Computed values

The reaction O-H* + AlHMe2 → O-AlMe2* + H2 (first ligand exchange) on α-cristobalite SiO2(101) with a single-silanol surface concentration of 4.9 × 10¹⁴ cm⁻² (1.63 nm² cell) was studied in transition-state theory on r2SCAN+rVV10 (remark: this method missed its lab check on barriers), where its log10 of the rate constant of crossing the barrier in s⁻¹ (from the adsorbed state, 100 °C) equals 5.8, its log10 of the rate constant of crossing the barrier in s⁻¹ (from the adsorbed state, 200 °C) equals 7.2, its log10 of the rate constant of crossing the barrier in s⁻¹ (from the adsorbed state, 300 °C) equals 8.2 and its log10 of the rate constant of crossing the barrier in s⁻¹ (from the adsorbed state, 400 °C) equals 8.9.

The reaction H* + H* → H2(g) (recombinative desorption) at neighbouring atoms of two dimers in one row (Ge-H and Ge-H) on otherwise bare Ge(001)-(2×1) strained −3.0% in plane (2.41 nm² cell) was studied in transition-state theory on r2SCAN+rVV10 (remark: this method missed its lab check on barriers; a state with two lone dangling bonds may have a lower, spin-polarized form), where its log10 of the rate constant of crossing the barrier in s⁻¹ (300 °C) equals -1.6, its log10 of the rate constant of crossing the barrier in s⁻¹ (400 °C) equals 0.8 and its log10 of the rate constant of crossing the barrier in s⁻¹ (500 °C) equals 2.5.

The etch step (*Si)2SiBr2 → the surface without it + SiBr2(g) (SiBr2 leaving; once the site has reacted with 1 HBr) on Si(100)-(2×1), with one Br on each dimer atom (1.18 nm² cell) was studied in transition-state theory on rev-vdW-DF2//r2SCAN+rVV10 (remark: r2SCAN+rVV10 missed its lab check on barriers; includes the strain of a crowded layer; the products lie above the transition state), where its log10 of the rate constant of crossing the barrier in s⁻¹ (25 °C) equals -11.0, its log10 of the rate constant of crossing the barrier in s⁻¹ (250 °C) equals -0.2 and its log10 of the rate constant of crossing the barrier in s⁻¹ (600 °C) equals 5.6.

The etch step (*N)3Si(NH2) + HF(g) + HF(g) → (*N)2SiF(NH2) + *NH + HF(g) (HF breaking the Si-N back bond, with a second HF as the proton's relay) on β-Si3N4(10-10) with 4.5 NH2 and 4.5 NH per nm² (1.32 nm² cell) was studied in transition-state theory on HSE06-D3(BJ)//r2SCAN+rVV10 with a ωB97M-V cluster correction (remark: r2SCAN+rVV10 missed its lab check on barriers; a higher saddle may lie on the way; a lower adsorbed state, with the proton already passed, may exist; a lower path may exist; a proton is already shared or passed in the adsorbed state; the saddle covers only a later part of the step), where its log10 of the rate constant of crossing the barrier in s⁻¹ (from the adsorbed state, 25 °C) equals -21.0, its log10 of the rate constant of crossing the barrier in s⁻¹ (from the adsorbed state, 250 °C) equals -6.3 and its log10 of the rate constant of crossing the barrier in s⁻¹ (from the adsorbed state, 600 °C) equals 1.6.